{"formula": "HfO2", "sg": "P21/c", "case": "Co migration by the interstitial mechanism, monoclinic, charge +2, unpaired electrons: 1", "xc": "HSE06 hybrid DFT", "remark": "If the spin changes on the way, to 3 unpaired electrons, the barrier in r2SCAN could be as low as 3.10 eV; If the spin changes on the way, to 3 unpaired electrons, the barrier in HSE06 could be as low as 2.89 eV", "barrier to migration in the [1 0 1] direction [eV]": 3.42}
{"formula": "PrHF10B2", "sg": "P21/m", "case": "migration of the H vacancy, ion charge: 1, path: the easiest", "xc": "r2SCAN on a learned potential's paths", "activation barrier for hopping [eV]": 1.42}